Simulation summary

Q: What does DFT (r2SCAN) give for a neutral missing Cu atom (V_Cu) in AgCu4Sn (F-43m) (24-atom cell, from the pure elements)?
A: The formation energy E_f is 0.85 eV.

Q: What does BEEF-vdW give for a neutral missing S atom (V_S) (site 2 of 4) in TaNb2ReS8 (Imm2) (24-atom cell, from the pure elements) (remark: doubtful: it includes the strain energy of another functional's geometry)?
A: The formation energy E_f is 2.31 eV.

Task: estimate the r2SCAN+rVV10+SOC result for a neutral missing In atom (V_In) (5-fold site) in a sheet of In2SSeTe (35-atom cell, from the pure elements) (remark: doubtful: it includes the strain energy of another functional's geometry).
Answer: formation energy E_f 1.44 eV

Q: What does vdW-DF2 give for a neutral missing Sc atom (V_Sc) (next to 3 As, 2 Ge and 10 Sc) in Sc10Ge3As3 (P-62m) (32-atom cell, from the pure elements) (remark: doubtful: it includes the strain energy of another functional's geometry)?
A: The formation energy E_f is 1.50 eV.

Task: estimate the hybrid DFT (HSE06) result for a neutral missing Bi atom (V_Bi) in MgPt6Bi (P4/mmm) (32-atom cell, from the pure elements) (remark: doubtful: it includes the strain energy of another functional's geometry).
Answer: formation energy E_f 2.36 eV

Task: estimate the DFT (r2SCAN) result for neutral Ga on the P site (Ga_P) (next to 2 Al and 2 Ga) in Ga5Al3P2As6 (Pm) (32-atom cell, from the pure elements) (remark: doubtful).
Answer: formation energy E_f 2.85 eV

Task: estimate the DFT (PBEsol) result for a neutral missing Ge atom (V_Ge) (site 2 of 3) in IrGe2 (C2/m) (36-atom cell, Ge-rich).
Answer: formation energy E_f 2.09 eV

Q: What does PET-OMat-S (machine-learned potential) give for a neutral interstitial H atom (H_i) in Au2Bi3 (P6_3/mmc) (30-atom cell, Au-rich)?
A: The formation energy E_f is 0.82 eV.

Q: What does hybrid DFT (HSE06) give for a neutral Se vacancy (site 5 of 5) in Mg2Cd4SSe5 (Pm) (48-atom cell, from the pure elements)?
A: The formation energy E_f is 3.81 eV.

Q: What does DFT (r2SCAN) give for a neutral missing Pt atom (V_Pt) in FePtPdNi5 (P4/mmm) (32-atom cell, from the pure elements)?
A: The formation energy E_f is 1.43 eV.

Task: estimate the DFT (LDA) result for neutral Zn on the Ga site (Zn_Ga) in TiAuZnGa (Pmmm) (32-atom cell, from the pure elements) (remark: doubtful: it includes the strain energy of another functional's geometry).
Answer: formation energy E_f 0.64 eV

Task: estimate the PET-OMat-S (machine-learned potential) result for a neutral missing Ge atom (V_Ge) in HfCoGe (P4/nmm) (24-atom cell, from the pure elements).
Answer: formation energy E_f 3.23 eV

Q: What does DFT (r2SCAN) give for neutral Ag on the Ga site (Ag_Ga) (site 2 of 3) in Mg2AgGa8 (P4/mmm) (33-atom cell, from the pure elements)?
A: The formation energy E_f is -0.14 eV.

Q: What does r2SCAN+D3(BJ) give for a neutral missing Se atom (V_Se) (2-fold site) in InGaSe3 (C2/m) (30-atom cell, from the pure elements)?
A: The formation energy E_f is 2.45 eV.

Q: What does r2SCAN+SOC give for a neutral missing Cu atom (V_Cu) (site 3 of 3) in Sr2Cu4GeAs3 (P-4m2) (30-atom cell, from the pure elements) (remark: doubtful: it includes the strain energy of another functional's geometry)?
A: The formation energy E_f is 0.52 eV.

Task: estimate the DFT (PBEsol) result for a neutral missing Si atom (V_Si) (next to 4 Mo, 6 Si and 2 W) in W2TiMoSi4 (Pmm2) (32-atom cell, from the pure elements).
Answer: formation energy E_f 2.88 eV

Q: What does MACE-MPA-0+D3(BJ) (machine-learned potential) give for a neutral missing Zn atom (V_Zn) (site 4 of 6) in HgZn6S5Se2 (R3m) (42-atom cell, from the pure elements)?
A: The formation energy E_f is 3.78 eV.

Task: estimate the DFT (r2SCAN) result for a neutral missing Ag atom (V_Ag) (5-fold site) in Ca2MgAg3Al4 (P-4m2) (30-atom cell, from the pure elements) (remark: doubtful: it includes the strain energy of another functional's geometry).
Answer: formation energy E_f 1.32 eV

Task: estimate the hybrid DFT (HSE06) result for a neutral missing Zn atom (V_Zn) in ordered Mg0.5Zn0.5Pd (I4/mmm) (32-atom cell, from the pure elements) (remark: doubtful: it includes the strain energy of another functional's geometry).
Answer: formation energy E_f 1.88 eV

Q: What does MACE-MPA-0 (machine-learned potential) give for a neutral missing Al atom (V_Al) (site 3 of 4) in ScHf3Al8 (P3m1) (36-atom cell, from the pure elements)?
A: The formation energy E_f is 1.55 eV.

Task: estimate the DFT (r2SCAN) result for a neutral missing In atom (V_In) (site 1 of 5) in In5AlAs3Sb3 (Pm) (24-atom cell, from the pure elements) (remark: doubtful).
Answer: formation energy E_f 2.92 eV

Q: What does DFT (LDA) give for neutral interstitial S (S_i) in Pt4S2Se3Te3 (P1) (24-atom cell, from the pure elements) (remark: doubtful: it includes the strain energy of another functional's geometry)?
A: The formation energy E_f is 0.41 eV.

Q: What does DFT (r2SCAN) give for a neutral missing La atom (V_La) (site 2 of 3) in La6OsI10 (P-1) (34-atom cell, from the pure elements)?
A: The formation energy E_f is 2.39 eV.

Q: What does DFT (r2SCAN) give for a neutral missing O atom (V_O) in MgB2GeO6 (R-3) (40-atom cell, from the pure elements)?
A: The formation energy E_f is 5.97 eV.